First-principles data

Calculations on the reaction Ti(CH3NCH2)(N(CH3)2)3* → Ti(N(CH3)2)3* + CH3NCH2* on Si-terminated C54-TiSi2(111) with optB88-vdW//rev-vdW-DF2 (remark: this method puts whole depositions too far uphill) yield a surface reaction energy ΔE, each adsorbate in its own cell of -0.44 eV.
With r2SCAN+rVV10, we obtain for the reaction Ru(PhEt)(Et-chd·H)* + H2 → RuH(PhEt)(Et-chd·H)* + H* (with that H on an atom that held the fragment) on methylated amorphous SiO2 (a model of SiOCH), with 2.8 Si-CH3 and 1.4 OH per nm², carrying the product of O-H* + Ru(PhEt)(Et-chd) → O-Ru(PhEt)(Et-chd·H)* (surface cell area 1.45 nm²) (remark: not checked against measurements; a product has no bond to the surface, and might desorb; one patch of a glass that a learned potential made; other bonds change too; the slab may have a lower form) a reaction energy to the adsorbed products, relative to the separated reactants of -0.65 eV.
With optB88-vdW//rev-vdW-DF2, we obtain for the elementary step WF2* + H* → WF* + HF* on W(110) (remark: this method puts whole depositions too far uphill) a surface reaction energy ΔE, each adsorbate in its own cell of 1.88 eV.
Calculations on the reaction GeCl2(g) → GeCl2* (addition to dangling bonds; the Ge atom bridges the two sites) at the two atoms of one dimer (bare Ge and bare Ge) on otherwise H-passivated Ge(001)-2×1 surface (2.56 nm² supercell) with r2SCAN+rVV10 (remark: not checked against measurements) yield an E(product) − E(separated reactants) of -1.55 eV.
With r2SCAN+rVV10, we obtain for the reaction O-H* + O-Sn(NMe2)3* → (O)2Sn(NMe2)2* + HNMe2 (later ligand exchange; following O-H* + Sn(NMe2)4 → O-Sn(NMe2)3* + HNMe2; the grafted Sn is bonded to one O and one OH of the surface) on hydroxylated β-Ga2O3 substrate, (010) face, OH site density 5.8 nm^-2 (terminal) and 5.8 nm^-2 (bridging) (1.37 nm² supercell) (remark: not checked against measurements; the initial surface has a lower form) a reaction energy with products at infinite separation of 0.94 eV, an overall reaction energy to separated products, best site found of 0.02 eV and a ΔE_rxn (adsorbed products, before desorption) of -0.72 eV.
With r2SCAN+rVV10//rev-vdW-DF2, we obtain for the reaction N2O* → N2* + O* on Ir(111) (remark: not checked against measurements) a surface reaction energy ΔE, each adsorbate in its own cell of -2.50 eV.
With r2SCAN+rVV10//rev-vdW-DF2, we obtain for the elementary step CH3CH(CH3)NC(CH3)NC(CH3)CH3* + O* → CH3CH(CH3)NC(CH3)NC(CH2)CH3* + OH* on Cu(111) (remark: not checked against measurements) a surface reaction energy ΔE, each adsorbate in its own cell of -0.82 eV.
Calculations on the decomposition of SiI2CH2CHCH2* into SiICH2CHCH2* and I* over Ni/Si-terminated NiSi(010) (lattice constants ordered b < a < c) with RPBE//rev-vdW-DF2 (remark: not checked against measurements) yield a surface reaction energy ΔE, each adsorbate in its own cell of -0.22 eV.
With RPBE//rev-vdW-DF2, we obtain for the reaction cyclo[C(CH(CH3)2)CHCH2C(CH3)CHCH]* → cymene* + H* on Ru(10-11) (cymene: p-cymene) (remark: not checked against measurements) a surface reaction energy ΔE, each adsorbate in its own cell of -0.75 eV.
Calculations on the reaction CH3Cl* → CH3* + Cl* on Si-terminated tetragonal MoSi2(112) with RPBE//rev-vdW-DF2 (remark: not checked against measurements) yield a surface reaction energy ΔE, each adsorbate in its own cell of -2.37 eV.
Calculations on the reaction SiCl2(g) → SiCl2* (addition to dangling bonds; the Si atom bridges the two sites) at the two atoms of one dimer (bare Si and bare Si) on otherwise H-passivated Si(001)-2×1 surface (2.36 nm² supercell) with RPBE//r2SCAN+rVV10 (remark: not checked against measurements) yield an E(product) − E(separated reactants) of -1.85 eV.
With r2SCAN+rVV10, we obtain for the reaction O-H* + MoO2Cl2 → O-MoO2Cl* + HCl at a full inhibitor layer of (dimethylamino)trimethylsilane (bound by SiMe3(NMe2) + H* → SiC3H9* + C2H7N; 2.7 per nm²) on amorphous MoO3 surface bearing 4.1 OH groups per square nanometer, a model of the native oxide on Mo metal (surface cell area 1.46 nm²) (remark: not checked against measurements; a surface atom is drawn up, over an unknown barrier; one patch of a glass that a learned potential made) an overall energy change of reaction from isolated reactants to isolated products of 0.14 eV.